Computed values

[HSE06] Li6OsN4 (#137): calculated smallest direct gap = 1.26 eV
[HSE06] Gd3ScO6 (#148): calculated smallest direct gap = 5.94 eV
[HSE06] C17H15ClCuN2O2 (#2): calculated smallest direct gap = 2.83 eV
[HSE06] Rb3Pm2DyO6 (#12) (remark: 4f levels left out): calculated smallest direct gap = 5.00 eV